Computed values

Q: What does DFT-PBEsol give for a Br-for-O substitution (Br_O) (site 1 of 3) in beta-Y2Si2O7 in C2/m, no. 12 (substitution level 1/21)?
A: The total magnetization of the cell is 1 Bohr magnetons and the largest atomic spin magnetic moment is 0.064 Bohr magnetons.

Q: What does SCAN+rVV10 give for a Sb-for-Sn substitution (Sb_Sn) in Au3SnP7 in P21/m, no. 11 (substitution level 1/4)?
A: The calculated ε(lowest unoccupied) − ε(highest occupied) is 0.000 eV.